{"compound": "SiC", "space_group": "P63mc", "system": "Ta on Si's site at the C core of the basal 90° Shockley partial, 4H polytype, Burgers vector 1/3⟨1-100⟩, line along ⟨11-20⟩, glide plane (0001), core structure: glide set, with the single-period reconstruction, one defect per 12.3 Å of line", "method": "HSE06 on r2SCAN geometries", "remark": "the same calculation in r2SCAN missed its lab check in Si", "binding energy to the dislocation (positive = attractive) for a mid-gap Fermi level, charge state 0 at the core and +1 in the bulk [eV]": 1.38, "dislocation binding energy of the defect with charge +1, positive if attractive [eV]": 1.37, "dislocation binding energy of the defect with charge 0, positive if attractive [eV]": 2.33}